Simulation summary

Compound & Space group & Case & lab value & Theory & Remark & Result \\
\hline
Co1 Ga3 O6 & #146 & - & - & r²SCAN & - & largest spin moment on one atom 0.000 μB \\
La3ScO6 & P3m1 & - & - & SevenNet-0 (machine-learned potential) & - & volume 15.3 Å³/atom \\
Mn6RuPtC2 & P4/mmm & on the lattice of Mn6RuPtN2 & - & LDA & - & density of states within about 0.2 eV of the Fermi level 1.458 states/eV per atom; largest spin moment on one atom 0.000 μB \\
Cu3 In2 Rh3 & #166 & - & - & SevenNet-l3i5 (machine-learned potential) & - & volume 15.3 Å³/atom \\
Mg1 O2 Pb1 & #99 & - & - & rev-vdW-DF2 & - & volume 17.5 Å³/atom \\
trigonal Se & P3121 & +1% uniaxial strain along [11-20] & - & r2SCAN+D3(BJ) & - & energy relative to the unstrained cell 0.052 meV/atom; uniaxial stress, positive in tension 0.103 GPa \\
Cd1 Mn1 Se2 & #166 & - & - & PBE & - & volume 21.8 Å³/atom \\
Ca1 Cu5 & #191 & - & - & PBEsol & - & formation energy -0.10 eV/atom \\
Bi1 Ca2 Nb1 O6 & #123 & - & - & MACE-MPA-0 (machine-learned potential) & - & volume 15.2 Å³/atom \\
Ge1 O4 Ti1 & #47 & +1% uniaxial strain along [100] & - & HSE06 & - & computed smallest direct gap 2.908 eV \\
Al1 Ga1 In2 N4 & #8 & - & - & BLYP & - & computed band gap 0.91 eV \\
NbW3S8 & Cm & -3% uniaxial strain along [010], other dimensions held & - & LAK & - & computed band gap 0.00 eV \\
Nb$_{2}$CAs MAX phase & - & - & - & r²SCAN & - & lowest optical phonon at the zone centre (negative if imaginary) 113.2 cm⁻¹ \\
indium(III) oxide (In$_{2}$O$_{3}$) & #164 & - & In2O3 (Ia-3): electronic permittivity 3.95, refractive index 1.95 (at 1250 nm) & PBE+D3(BJ) & doubtful & mean electronic relative permittivity 5.950; long-wavelength refractive index (mean over directions) 2.439 \\
orthorhombic cesium lead bromide & #62 & +2% uniaxial strain along [100] & - & r²SCAN & - & mean electron effective mass 0.72 m_e \\
Ba2GaTaO6 & P4/mmm & - & - & PBE+rVV10L & doubtful & mean electron effective mass 0.43 m_e \\